Calculated properties

Crystal; Space group; Method; Result
Cs2MgCd2Te4; No. 12; r²SCAN+rVV10; "energy above hull 38 meV/atom; cohesive energy 2.74 eV/atom; density 5.25 g/cm³; formation energy with spin-orbit coupling -0.947 eV/atom"
Mn(CO3)(SO4); No. 11; HSE06; "sizes of the largest moments within atomic spheres (Mn) 2.81 μB; sizes of the largest moments within atomic spheres (O) 0.11 μB"
Ba5In4Bi5; P4nc; r²SCAN+rVV10; formation energy -0.85 eV per atom
Na4DyPu3S8; R-3m; r2SCAN; "net moment without 4f moments 15.00 μB per formula unit; magnetisation without 4f moments 0.46 T"